formula  symmetry  method  result
RbNa2TiF6  Pnnm  r2SCAN+U  average Bader charge of Rb 0.91 e; average Bader charge of Na 0.91 e; average Bader charge of Ti 2.20 e; average Bader charge of F -0.82 e
C40 VSi2  P6_422  r2SCAN  average Bader charge of V 0.89 e; average Bader charge of Si -0.44 e
Hf4GaSi3  Pmm2  r2SCAN  average Bader charge of Hf 1.35 e; average Bader charge of Ga -1.17 e; average Bader charge of Si -1.41 e
In2S3  R-3  r2SCAN  average Bader charge of In 1.46 e; average Bader charge of S -0.97 e